Computed values

We ran DD-PBE0 on HSE06 geometries on a defect pair of niobium at the hafnium position and sulfur at the oxygen position in monoclinic HfO2 (P2_1/c) (charge 0, spin 1/2, on the O site with 3 Hf at a mean 2.08 Å, about C1 symmetry, nucleus: Hf with 6 O at 2.04 to 2.34 Å and 1 S at 2.38 Å, 4.41 Å from the atom with the most spin) (remark: hardly checked against measurements for such a metal; the isotropic part lacks core polarization) and found that its isotropic component of the ¹⁷⁷Hf hyperfine tensor is 20.3 MHz and its ¹⁷⁷Hf anisotropic hyperfine parameter b (A∥ = a + 2b) is 1.28 MHz.